Calculations on Ga4Al3N7 (space group R3m) with HSE06 yield a calculated lowest direct band-gap energy E_dir of 3.607 eV and a mh* (harmonic average over directions) of 0.724 m_0. With vdW-DF-C09, we obtain for SnF3Br (space group Pmmn) a calculated lowest direct band-gap energy E_dir of 1.883 eV. Calculations on LiNbCl₆ (space group No. 148) with PBEsol yield a calculated lowest direct band-gap energy E_dir of 2.212 eV. Calculations on Sn2BiNbO6 (space group R3) (+3% uniaxial strain along [11-20]) with GW (G0W0 from r2SCAN) yield a calculated lowest direct band-gap energy E_dir of 3.759 eV. Calculations on a freestanding sheet of GeBiSbTe₄ (under an in-plane biaxial strain of +2.4%) with HSE06 yield a calculated lowest direct band-gap energy E_dir of 0.656 eV, a strain energy of 8.046 meV per atom and an avg. in-plane σ2D (tension > 0) of 2.352 N/m. Calculations on PbAg₂SnS₄ (space group No. 23) with PBEsol (remark: doubtful: it relaxed to a cell whose proportions differ from the given one's by over 8%) yield a calculated lowest direct band-gap energy E_dir of 0.450 eV. Calculations on Ga₃N₂P (space group No. 36) with PBEsol yield a calculated lowest direct band-gap energy E_dir of 1.815 eV. With MS-PBEl, we obtain for Be₃CdS₄ (space group No. 215) a calculated lowest direct band-gap energy E_dir of 3.689 eV. Calculations on SrInAlS4 (space group P4/nbm) with HSE06 yield a calculated lowest direct band-gap energy E_dir of 3.610 eV and a mh* (harmonic average over directions) of 1.039 m_0. With HSE06, we obtain for Li₂NaTa₃O₉ (space group No. 164) a calculated lowest direct band-gap energy E_dir of 3.871 eV. With DSH, we obtain for C₁₈H₁₂Br₄ (space group No. 2) (under an applied pressure of 2 GPa) (remark: doubtful: the k-mesh, or the interpolation on it, may be too coarse) a calculated lowest direct band-gap energy E_dir of 2.229 eV. With HSE06@PBE, we obtain for Mg₂Si (space group No. 225) (uniaxial [111] strain of +0.8%) a calculated lowest direct band-gap energy E_dir of 2.498 eV. Experiment gives unstrained Mg2Si (fluorite, Fm-3m) a smallest direct gap of 2.1 eV (Γ15 to Γ1 transition, from optical spectra).